{"formula": "barium zinc tungstate (Ba2ZnWO6)", "sg": "#225", "case": "-1.2% uniaxial strain along [110]", "xc": "DFT (PBEsol)", "strain energy per atom [meV atom⁻¹]": 1.140, "uniaxial tensile stress (negative in compression) [GPa]": -2.163}
{"formula": "ordered Hf0.25Zr0.25Ti0.5O2", "sg": "#12", "case": "-0.5% biaxial strain in the (100) plane", "xc": "SevenNet-0+D3(BJ) (machine-learned potential)", "strain energy per atom [meV atom⁻¹]": 0.460, "average of the two in-plane principal stresses (tension taken as positive) [GPa]": -1.260}
{"formula": "ordered Al0.25Ga0.75P", "sg": "#215", "case": "+3% biaxial strain in the (001) plane, other dimensions held", "xc": "PET-OMAD-S (machine-learned potential)", "strain energy per atom [meV atom⁻¹]": 19.03, "average of the two in-plane principal stresses (tension taken as positive) [GPa]": 4.736}
{"formula": "Ti2Si3C5", "sg": "#156", "case": "+1.6% uniaxial strain along [1-100]", "xc": "DFT (PBE)", "strain energy per atom [meV atom⁻¹]": 2.787, "uniaxial tensile stress (negative in compression) [GPa]": 4.956}
{"formula": "β-Ge3N4", "sg": "P63/m", "case": "+0.5% uniaxial strain along [1-100]", "xc": "PET-MAD-S 1.6+D3(BJ) (machine-learned potential)", "strain energy per atom [meV atom⁻¹]": 0.156, "uniaxial tensile stress (negative in compression) [GPa]": 0.948}
{"formula": "ordered W0.5Mo0.5S0.75Se1.25", "sg": "#8", "case": "-1% biaxial strain in the (100) plane", "xc": "PET-OMat-S+D3(BJ) (machine-learned potential)", "strain energy per atom [meV atom⁻¹]": 2.634, "average of the two in-plane principal stresses (tension taken as positive) [GPa]": -2.301}
{"formula": "alpha-gallium(III) oxide", "case": "-1% uniaxial strain along [0001]", "xc": "PET-OMAD-S (machine-learned potential)", "strain energy per atom [meV atom⁻¹]": 0.761, "uniaxial tensile stress (negative in compression) [GPa]": -2.562}
{"formula": "periclase (magnesium oxide)", "case": "-2.4% biaxial strain in the (001) plane, other dimensions held", "xc": "PET-MAD-S 1.6 (machine-learned potential)", "strain energy per atom [meV atom⁻¹]": 14.55, "average of the two in-plane principal stresses (tension taken as positive) [GPa]": -11.15}
{"formula": "ordered Cd0.75Hg0.25Se0.5Te0.5", "sg": "#25", "case": "-3% biaxial strain in the (001) plane", "xc": "DFT (PBE)", "strain energy per atom [meV atom⁻¹]": 7.565, "average of the two in-plane principal stresses (tension taken as positive) [GPa]": -1.237}
{"formula": "paraelectric SnPS3", "case": "+1.5% biaxial strain in the (001) plane", "xc": "LAK", "remark": "doubtful: it includes the strain energy of another functional's geometry", "strain energy per atom [meV atom⁻¹]": -1.771}
{"formula": "YScSi2O7", "sg": "C2", "case": "+1.6% biaxial strain in the (100) plane", "xc": "PET-OMAD-S (machine-learned potential)", "strain energy per atom [meV atom⁻¹]": 3.782, "average of the two in-plane principal stresses (tension taken as positive) [GPa]": 3.102}
{"formula": "CrPbO4", "sg": "#65", "case": "+1% biaxial strain in the (001) plane, other dimensions held", "xc": "SevenNet-l3i5 (machine-learned potential)", "strain energy per atom [meV atom⁻¹]": 1.610, "average of the two in-plane principal stresses (tension taken as positive) [GPa]": 2.007}